First-principles data

AgCuAl6 [P4/mmm] was studied in PET-OMAD-S (machine-learned potential), where its Voigt–Reuss–Hill shear modulus equals 31.01 GPa, its VRH Young's modulus equals 83.29 GPa, its c11 equals 123.6 GPa, its c12 equals 70.38 GPa, its c13 equals 66.95 GPa and its c33 equals 140.9 GPa.
Within SevenNet-0+D3(BJ) (machine-learned potential), Ba3ZrPb2O9 [P-3m1] is found to have a Voigt–Reuss–Hill shear modulus of 66.95 GPa, a VRH Young's modulus of 168.3 GPa, a c11 of 202.2 GPa, a c12 of 69.45 GPa, a c13 of 75.81 GPa and a c33 of 193.5 GPa.